Compound & System & Method & Remark & Result \\
\hline
hydroxylated monoclinic ZrO2(-111), with 4.5 bridging OH per nm² & HfCl4 adsorbed on a full inhibitor layer of butanethiol (bound by BuSH + OH* → C4H9S* + H2O; 3.0 per nm²), less one molecule per cell,, 1.33 nm² cell & transition-state theory on ωB97M-V//r2SCAN+rVV10 & not checked against measurements; with estimated vibrations & Arrhenius activation energy of molecular desorption (250 °C) 2.89 eV; log10 of the rate constant of molecular desorption in s⁻¹ (150 °C) -17.2; log10 of the rate constant of molecular desorption in s⁻¹ (250 °C) -10.6; log10 of the rate constant of molecular desorption in s⁻¹ (350 °C) -6.1 \\
adlayer of acac on Ni-terminated δ-Ni2Si(100) (axes b < a < c) & 1.05 nm² cell, acac: acetylacetonate & RPBE//rev-vdW-DF2 & not checked against measurements & mean formation energy per adsorbate (1.0 per nm², against CH4(g), H2O(g) and H2(g)) 6.30 eV; mean formation energy per adsorbate (1.9 per nm², against CH4(g), H2O(g) and H2(g)) 6.28 eV; mean formation energy per adsorbate (2.9 per nm², against CH4(g), H2O(g) and H2(g)) 6.44 eV; mean formation energy per adsorbate (3.8 per nm², against CH4(g), H2O(g) and H2(g)) 6.84 eV \\
an isolated pair of neutral Cs and Re atoms & lowest electronic state found, spin-unrestricted & scalar-relativistic LDA & unlike r2SCAN's & net number of unpaired spins (0.7 Å apart) 0.00; net number of unpaired spins (1.8 Å apart) 2; net number of unpaired spins (2 Å apart) 2; net number of unpaired spins (2.2 Å apart) 2 \\
an isolated pair of neutral Li and Ga atoms & lowest electronic state found, the interaction energy over the bare nuclei's repulsion & scalar-relativistic r2SCAN & not checked against measurements & screening function (2.2 Å apart) -0.00107 \\
non-crystalline InGaZnO$_{4}$ formed by cooling at 270 kelvin per picosecond & O atom (bonded to 1 In, 1 Ga and 1 Zn at 1.81 to 2.16 Å), defect-free quenched configuration #5 & r2SCAN with semicore states & such values missed their lab check; a learned potential made the glass; the sign means little, as η is near 1 & quadrupole coupling C_Q of ¹⁷O 4.05 MHz \\
self-trapped holes (a peroxide at charge +2) in amorphous In-Ga-Zn oxide (In:Ga:Zn = 2:1:2) & Fermi level at the conduction band minimum, against the perfect film & HISS & a learned potential made the glass; not checked against measurements, and a related check on crystals missed & standard deviation over sites at the top of the valence band of the formation energy (charge +2) 0.59 eV \\
β-Ga$_{2}$O$_{3}$:Nb (C2/m) with [Nb] = 1.6×10²¹ cm⁻³ (4.17% of the Ga sites) & neutral dopants periodically arranged on C$_{s}$ sites with 6-fold oxygen coordination, undoped lattice constants from r2SCAN, SOC omitted & HSE06 on r2SCAN geometries & not checked against measurements; dopant states pin the Fermi level, so the carrier count is an estimate & magnetic moment per dopant 2 μB; magnetic moment on Nb 1.51 μB; magnetic moment on Nb's neighbors 0.02 μB \\
normal-density amorphous SiO$_{2}$ generated by bond switching & reaction Si-O + H2O → Si-OH + H-O of one molecule with one Si-O bond, lowest identified by screening such bonds & rev-vdW-DF2 on r2SCAN+rVV10 geometries & barely checked against measurements; the glass is a bond-switching model; probably about 0.2 eV too low, to judge by coupled cluster on molecules; the attacked bond doesn't fully break & transition-state energy (relative to the free gas and the empty glass) 0.33 eV \\